* ScYAlN3 (P-3m1), on the lattice of ScInAlN3: MS0 computed direct band gap 1.387 eV